Relaxed structures from a DFT study of Al(N(CH3)2)2 adsorbed on Al/Ru-terminated RuAl(110)

They can include metastable forms and reference structures, such as a clean host or a free molecule. Learned potentials proposed many of the starting structures, and made any amorphous part.

A slab (Al33C4H12N2Ru32), relaxed in rev-vdW-DF2 with the first 32 atoms held:
83
Lattice="10.3674 0 0 -3.4558 9.7744 0 0 0 25" pbc="T T F"
Ru 0.864 1.222 6
Al 3.456 1.222 6
Ru 6.048 1.222 6
Al 8.639 1.222 6
Al 0 3.665 6
Ru 2.592 3.665 6
Al 5.184 3.665 6
Ru 7.776 3.665 6
Ru -0.864 6.109 6
Al 1.728 6.109 6
Ru 4.32 6.109 6
Al 6.912 6.109 6
Al -1.728 8.553 6
Ru 0.864 8.553 6
Al 3.456 8.553 6
Ru 6.048 8.553 6
Al 0 0 8.116
Ru 2.592 0 8.116
Al 5.184 0 8.116
Ru 7.776 0 8.116
Ru -0.864 2.444 8.116
Al 1.728 2.444 8.116
Ru 4.32 2.444 8.116
Al 6.912 2.444 8.116
Al -1.728 4.887 8.116
Ru 0.864 4.887 8.116
Al 3.456 4.887 8.116
Ru 6.048 4.887 8.116
Ru -2.592 7.331 8.116
Al 0 7.331 8.116
Ru 2.592 7.331 8.116
Al 5.184 7.331 8.116
Ru 0.868 1.23 10.215
Ru 6.052 1.235 10.195
Al 8.641 1.207 10.222
Al 0.001 3.677 10.193
Ru 2.595 3.669 10.208
Al 5.186 3.673 10.186
Ru 7.782 3.66 10.206
Ru -0.88 6.114 10.215
Al 1.727 6.115 10.23
Ru 4.309 6.108 10.223
Al 6.897 6.095 10.213
Ru 0.85 8.549 10.195
Al 3.461 8.549 10.225
Ru 6.053 8.542 10.211
Al -1.718 8.572 10.229
Al 3.451 1.213 10.288
Al 1.736 9.766 12.192
Al 10.351 0.01 12.314
Al 1.8 2.441 12.295
Al 6.952 2.41 12.324
Ru -0.831 2.482 12.276
Ru 6.004 4.822 12.31
Ru 0.825 4.86 12.296
Al 8.587 4.894 12.345
Al 0.023 7.328 12.313
Ru 2.611 7.337 12.345
Ru 7.772 7.32 12.284
Ru 4.347 9.747 12.34
Ru 4.387 2.487 12.406
Al 3.408 4.894 12.373
Al 5.202 7.295 12.351
Ru -0.907 9.732 12.487
H 7.268 0.377 14.254
Al 4.037 0.987 14.375
H 2.341 7.988 14.396
N 2.305 0.294 14.77
H 1.563 2.298 14.893
H 0.308 1.036 15.014
H -0.813 7.99 15.092
N 5.416 0.107 15.33
C 6.722 0.668 15.255
C 1.352 1.292 15.288
H 6.713 1.767 15.258
H -2.486 8.519 15.33
C 2.025 8.451 15.413
C -1.429 8.808 15.48
H 1.064 7.996 15.668
H 7.397 0.284 16.04
H 2.794 8.111 16.127
H 1.416 1.341 16.392
H -1.252 8.92 16.568

A slab (Al33C4H12N2Ru32), relaxed in rev-vdW-DF2 with the first 32 atoms held:
83
Lattice="10.3674 0 0 -3.4558 9.7744 0 0 0 25" pbc="T T F"
Ru 0.864 1.222 6
Al 3.456 1.222 6
Ru 6.048 1.222 6
Al 8.639 1.222 6
Al 0 3.665 6
Ru 2.592 3.665 6
Al 5.184 3.665 6
Ru 7.776 3.665 6
Ru -0.864 6.109 6
Al 1.728 6.109 6
Ru 4.32 6.109 6
Al 6.912 6.109 6
Al -1.728 8.553 6
Ru 0.864 8.553 6
Al 3.456 8.553 6
Ru 6.048 8.553 6
Al 0 0 8.116
Ru 2.592 0 8.116
Al 5.184 0 8.116
Ru 7.776 0 8.116
Ru -0.864 2.444 8.116
Al 1.728 2.444 8.116
Ru 4.32 2.444 8.116
Al 6.912 2.444 8.116
Al -1.728 4.887 8.116
Ru 0.864 4.887 8.116
Al 3.456 4.887 8.116
Ru 6.048 4.887 8.116
Ru -2.592 7.331 8.116
Al 0 7.331 8.116
Ru 2.592 7.331 8.116
Al 5.184 7.331 8.116
Ru 0.858 1.222 10.213
Al 3.451 1.21 10.206
Ru 6.037 1.232 10.207
Al 8.624 1.201 10.171
Ru 2.587 3.661 10.219
Al 5.183 3.681 10.214
Ru 7.779 3.66 10.214
Ru -0.866 6.103 10.219
Al 1.71 6.085 10.233
Ru 4.305 6.127 10.208
Al 6.902 6.101 10.207
Ru 0.885 8.545 10.208
Ru 6.061 8.546 10.208
Al -1.714 8.556 10.214
Al 3.471 8.575 10.216
Al 0.016 3.689 10.258
Ru 2.621 0.008 12.309
Al 5.219 0.001 12.342
Ru 7.814 0.056 12.312
Al 1.697 2.443 12.315
Ru 4.302 2.432 12.286
Ru 9.473 2.401 12.307
Al 6.876 2.474 12.344
Al -1.719 4.862 12.316
Al 3.472 4.884 12.31
Ru 6.043 4.918 12.31
Al -0.01 7.344 12.31
Ru 2.6 7.343 12.28
Ru 7.77 7.312 12.288
Al 5.172 7.365 12.343
Al -3.417 9.753 12.348
Ru 0.9 4.936 12.521
Al -0.235 3.388 14.458
N 0.911 4.894 14.766
H 8.422 1.167 15.026
H 2.66 3.698 15.005
H -0.689 6.276 15.041
H 2.927 5.454 15.18
H 0.944 6.986 15.176
C 2.219 4.63 15.391
C 0.334 6.091 15.404
C 8.657 1.515 16.046
N -0.825 2.667 16.003
H 2.117 4.541 16.489
H 0.3 5.971 16.503
H 9.119 0.67 16.595
H 7.701 1.757 16.552
C -0.5 3.125 17.341
H 0.174 3.99 17.317
H -0.005 2.328 17.932
H 8.957 3.424 17.899

A slab (Al33C4H12N2Ru32), relaxed in rev-vdW-DF2 with the first 32 atoms held:
83
Lattice="10.3674 0 0 -3.4558 9.7744 0 0 0 25" pbc="T T F"
Ru 0.864 1.222 6
Al 3.456 1.222 6
Ru 6.048 1.222 6
Al 8.639 1.222 6
Al 0 3.665 6
Ru 2.592 3.665 6
Al 5.184 3.665 6
Ru 7.776 3.665 6
Ru -0.864 6.109 6
Al 1.728 6.109 6
Ru 4.32 6.109 6
Al 6.912 6.109 6
Al -1.728 8.553 6
Ru 0.864 8.553 6
Al 3.456 8.553 6
Ru 6.048 8.553 6
Al 0 0 8.116
Ru 2.592 0 8.116
Al 5.184 0 8.116
Ru 7.776 0 8.116
Ru -0.864 2.444 8.116
Al 1.728 2.444 8.116
Ru 4.32 2.444 8.116
Al 6.912 2.444 8.116
Al -1.728 4.887 8.116
Ru 0.864 4.887 8.116
Al 3.456 4.887 8.116
Ru 6.048 4.887 8.116
Ru -2.592 7.331 8.116
Al 0 7.331 8.116
Ru 2.592 7.331 8.116
Al 5.184 7.331 8.116
Ru 0.865 1.228 10.2
Al 3.461 1.218 10.206
Ru 6.062 1.214 10.217
Al 8.634 1.215 10.215
Al 0 3.666 10.21
Ru 2.586 3.662 10.199
Al 5.183 3.665 10.217
Ru 7.781 3.668 10.199
Ru -0.865 6.103 10.2
Al 1.733 6.116 10.215
Ru 4.308 6.117 10.214
Al 6.907 6.113 10.203
Ru 0.877 8.541 10.217
Al -1.728 8.553 10.217
Ru 6.035 8.562 10.214
Al 3.455 8.553 10.299
Ru 2.605 0.026 12.306
Ru -0.861 2.445 12.283
Ru 4.3 2.422 12.305
Al 1.717 2.452 12.337
Al 6.877 2.493 12.302
Al 3.491 4.841 12.302
Al -1.714 4.877 12.334
Ru 0.863 4.884 12.283
Ru 6.068 4.916 12.301
Al -0.057 7.347 12.305
Ru 7.755 7.303 12.302
Al 5.151 7.356 12.295
Al -3.402 9.756 12.304
Al 1.746 9.76 12.296
Ru 7.853 0.109 12.476
Ru 2.516 7.22 12.474
Al 3.378 8.605 14.272
N 7.916 0.166 14.949
N 2.545 7.101 14.948
H 6.386 1.627 15.146
H 4.352 5.988 15.109
H 6.159 8.675 15.146
H 0.625 7.979 15.181
H 8.043 2.249 15.348
H 9.947 0.634 15.371
H 2.868 5.037 15.354
H 0.661 6.206 15.352
C 3.34 6.019 15.542
C 7.379 1.389 15.555
C 1.217 7.137 15.569
C 5.752 9.609 15.563
H 3.425 6.156 16.638
H 7.294 1.274 16.653
H 1.305 7.239 16.668
H 5.644 9.495 16.659

A slab (Al33C4H12N2Ru32), relaxed in rev-vdW-DF2 with the first 32 atoms held:
83
Lattice="10.3674 0 0 -3.4558 9.7744 0 0 0 25" pbc="T T F"
Ru 0.864 1.222 6
Al 3.456 1.222 6
Ru 6.048 1.222 6
Al 8.639 1.222 6
Al 0 3.665 6
Ru 2.592 3.665 6
Al 5.184 3.665 6
Ru 7.776 3.665 6
Ru -0.864 6.109 6
Al 1.728 6.109 6
Ru 4.32 6.109 6
Al 6.912 6.109 6
Al -1.728 8.553 6
Ru 0.864 8.553 6
Al 3.456 8.553 6
Ru 6.048 8.553 6
Al 0 0 8.116
Ru 2.592 0 8.116
Al 5.184 0 8.116
Ru 7.776 0 8.116
Ru -0.864 2.444 8.116
Al 1.728 2.444 8.116
Ru 4.32 2.444 8.116
Al 6.912 2.444 8.116
Al -1.728 4.887 8.116
Ru 0.864 4.887 8.116
Al 3.456 4.887 8.116
Ru 6.048 4.887 8.116
Ru -2.592 7.331 8.116
Al 0 7.331 8.116
Ru 2.592 7.331 8.116
Al 5.184 7.331 8.116
Ru 0.861 1.227 10.213
Al 3.45 1.213 10.176
Ru 6.06 1.232 10.248
Al 8.643 1.22 10.219
Al -0.004 3.668 10.212
Ru 2.583 3.674 10.207
Al 5.182 3.665 10.24
Ru 7.769 3.651 10.247
Ru -0.859 6.115 10.203
Al 1.724 6.112 10.201
Ru 4.31 6.114 10.207
Al 6.919 6.119 10.175
Ru 0.86 8.547 10.204
Al -1.733 8.557 10.217
Al 3.452 8.555 10.211
Ru 6.042 8.555 10.212
Ru 2.627 0.036 12.297
Ru -0.811 2.414 12.305
Ru 4.269 2.4 12.32
Al -1.694 4.879 12.305
Ru 0.884 4.919 12.294
Al 3.491 4.863 12.315
Ru 6.075 4.95 12.314
Ru 2.571 7.303 12.294
Ru 7.755 7.288 12.297
Al -0.033 7.356 12.348
Al 1.748 9.747 12.306
Ru 4.366 9.734 12.303
Al 1.72 2.466 12.357
Al 5.162 7.33 12.355
Al -3.408 9.741 12.355
Al 6.928 2.43 12.477
Al 5.353 3.551 14.339
H 9.074 2.572 14.533
H 7.504 0.364 14.564
N 6.927 2.437 14.61
H 5.773 0.683 14.946
H 8.209 4.101 14.938
C 6.794 1.06 15.099
C 8.19 3.012 15.083
H 3.044 5.189 15.065
N 4.658 4.114 15.914
C 3.487 4.956 16.048
H 7.039 0.985 16.175
H 8.36 2.797 16.154
H 3.732 5.92 16.538
H 2.702 4.464 16.657
H 6.124 3.151 17.086
C 5.243 3.797 17.203
H 5.56 4.712 17.742
H 4.519 3.269 17.857

A slab (Al33C4H12N2Ru32), relaxed in rev-vdW-DF2 with the first 32 atoms held:
83
Lattice="10.3674 0 0 -3.4558 9.7744 0 0 0 25" pbc="T T F"
Ru 0.864 1.222 6
Al 3.456 1.222 6
Ru 6.048 1.222 6
Al 8.639 1.222 6
Al 0 3.665 6
Ru 2.592 3.665 6
Al 5.184 3.665 6
Ru 7.776 3.665 6
Ru -0.864 6.109 6
Al 1.728 6.109 6
Ru 4.32 6.109 6
Al 6.912 6.109 6
Al -1.728 8.553 6
Ru 0.864 8.553 6
Al 3.456 8.553 6
Ru 6.048 8.553 6
Al 0 0 8.116
Ru 2.592 0 8.116
Al 5.184 0 8.116
Ru 7.776 0 8.116
Ru -0.864 2.444 8.116
Al 1.728 2.444 8.116
Ru 4.32 2.444 8.116
Al 6.912 2.444 8.116
Al -1.728 4.887 8.116
Ru 0.864 4.887 8.116
Al 3.456 4.887 8.116
Ru 6.048 4.887 8.116
Ru -2.592 7.331 8.116
Al 0 7.331 8.116
Ru 2.592 7.331 8.116
Al 5.184 7.331 8.116
Ru 0.874 1.208 10.215
Al 3.472 1.238 10.229
Ru 6.055 1.227 10.215
Al 8.651 1.227 10.193
Al 0.006 3.666 10.23
Ru 2.593 3.651 10.195
Ru 7.778 3.67 10.208
Ru -0.861 6.098 10.223
Al 1.723 6.113 10.225
Ru 4.331 6.117 10.195
Al 6.919 6.114 10.186
Al -1.736 8.533 10.214
Al 3.441 8.548 10.222
Ru 0.852 8.554 10.211
Ru 6.041 8.557 10.206
Al 5.177 3.657 10.288
Al 3.446 4.891 12.192
Ru 7.801 0.043 12.276
Ru 9.492 2.398 12.297
Al 1.719 2.464 12.314
Al 6.887 2.51 12.294
Ru 0.864 4.906 12.345
Ru 2.557 7.346 12.341
Ru 7.729 7.268 12.31
Al 5.14 7.356 12.325
Al -3.431 9.727 12.345
Ru -0.872 9.767 12.283
Al 1.744 9.761 12.314
Al -1.705 4.844 12.373
Ru 6.066 4.964 12.406
Al -0.04 7.335 12.351
Ru 4.296 2.388 12.487
H 3.11 6.972 14.258
Al 4.769 4.133 14.374
H 1.564 4.863 14.395
N 4.702 2.268 14.769
H 6.838 2.252 14.891
H 6.078 0.642 15.006
H 2.632 1.88 15.092
H 3.697 0.486 15.326
C 5.964 1.709 15.285
N 3.478 5.135 15.33
C 3.567 6.554 15.259
H 4.604 6.915 15.266
C 2.109 4.713 15.41
C 3.61 1.578 15.479
H 2.004 3.654 15.659
H 2.976 7.058 16.044
H 1.531 5.319 16.13
H 5.989 1.782 16.389
H 3.658 1.779 16.567
